Calculations on a surface Ti atom (bonded to 8 Si, and to Cl and P of the adsorbate; 0.1 Å above the adsorbate-free surface's top heavy atom) beside reacted PCl3 (split into P (on Si and Ti) and 3 × Cl (on Ti)) on TiSi2(001) (Strukturbericht C54, clean surface) (coverage 0.64 per nm²) with PBEsol ΔSCF on r2SCAN+rVV10 geometries (remark: its lab check passed, but had no case like this; the thin slab distorts; the surface is metastable, as it has a lower form; other products may be lower) yield a ΔBE(Ti 2p3/2) vs. the substrate peak of 0.90 eV.
With HSE06 ΔSCF on r2SCAN+rVV10 geometries, we obtain for a Ti atom (in C9H21O3Ti; bonded to 3 O, and to 2 O of the surface) of the adsorbed product of the step Ti(OiPr)4 → Ti(OiPr)3* + OiPr* on clean m-HfO2(-111) (coverage 0.76 per nm²) (remark: not checked against measurements; the product may have lower forms; less sure, as electrons probably drifted into a level that the hole pulls down; less sure for a transition metal in a compound) a core-level Ti 2p3/2 binding-energy shift (relative to Ti bonded to 4 O in gaseous Ti(OiPr)4) of 0.60 eV.
With PBEsol ΔSCF on r2SCAN+rVV10 geometries, we obtain for a Ti atom (in C8H19O3Ti; bonded to 3 O, and to 2 O of the surface) of the adsorbed product of the step O-Ti(OtBu)3* + H2O → O-Ti(OH)(OtBu)2* + tBuOH (earlier: Ti(OtBu)4 binds at O-H and loses OtBu as tBuOH) on (001)-oriented anatase TiO2 after surface hydroxylation (4.7 × 10¹⁴ terminal OH groups/cm²) (coverage 0.78 per nm²) (remark: not checked against measurements; the real surface's full reconstruction is left out; the product may have lower forms; less sure for a transition metal in a compound) a core-level Ti 2p3/2 binding-energy shift (relative to Ti bonded to 4 O in gaseous Ti(OtBu)4) of 0.69 eV.